tetragonal TiHfC$_{2}$ in P4/mmm
functional: DFT (PBEsol)
density: 9.314 g/cm^3
mean distance to the closest neighbouring atom: 2.230 Å
cell parameter a: 3.164 Å
lattice parameter c: 4.460 Å
average distance from the Hf site to its 6 nearest neighbors: 2.235 Å

AlH3 in R-3c
functional: DFT (PBEsol)
elastic constant C$_{33}$: 127.2 GPa
elastic constant C$_{44}$: 59.59 GPa
Poisson's ratio (Voigt–Reuss–Hill average): 0.064
speed of sound (longitudinal, polycrystalline): 8.175 km/s
speed of sound (shear waves, polycrystal): 5.579 km/s
Debye temperature (elastic): 909.7 K

C15 ZrMo$_{2}$, at 2.5 GPa
functional: DFT-LDA
density of states N(E) averaged over approximately E$_{F}$ ± 0.2 eV: 0.537 states/eV per atom

B2 IrAl in Pm$\bar{3}$m, under biaxial strain of -1.5% in the (001) plane, other dimensions fixed
functional: DFT (PBEsol)
mean distance to the closest neighbouring atom: 2.563 Å
shortest bond length from Ir to its first coordination sphere: 2.563 Å
d$_{max}$ from Ir to its first coordination shell: 2.563 Å

hexagonal RbSnAs in P6$_{3}$mc, in the KSnAs lattice
functional: GW (G0W0@PBE)
remark: doubtful: the step to a band edge, which was taken from another method's bands, may not hold here
calculated VBM–CBM gap: 0.57 eV

orthorhombic SnSiO$_{4}$ in Cmmm
functional: DFT (r2SCAN)
enthalpy of formation: -2.27 eV atom⁻¹

B2AsSb in P-4m2
functional: GW (G0W0@PBE)
calculated VBM–CBM gap: 1.26 eV

cooperite (PtS), at 3 GPa
functional: rSCAN
calculated VBM–CBM gap: 0.75 eV
experiment: PtS (P42/mmc) at ambient pressure: optical gap 0.8 eV (300 K, direct)